Simulation summary

C substituting for Si at the coincidence interface of tetragonal MoSi2(110) with Si-terminated 3C-SiC(111), substitutional solute on the Si sublattice at 0.2 Å from the interfacial plane, 0.71 nm² per solute, 4:9 supercell matching, rotation 0.1°, in-plane strain in SiC of -2% and -2.3%
functional: r2SCAN
remark: not checked against measurements; an idealized interface, with no sites tried inside the SiC; a lower, rearranged form isn't counted; the solute relaxes over 1 Å off that site
solute segregation energy, referenced to a substitutional site in bulk MoSi₂ (negative values favour segregation): -0.97 eV

lone tin adatom on suspended monolayer 1H-MoSe₂ with one Mo vacancy and its entire first Se coordination shell of six atoms also vacant
functional: r²SCAN+rVV10
remark: this method missed its lab check; the empty opening is metastable
Eb at the lowest-energy site, relative to the free atom (positive = bound): 6.87 eV
energy of the Sn atom at its global minimum site, bulk Sn as reference: -3.48 eV
energy change from an adatom on the pristine sheet to the most stable site: -5.76 eV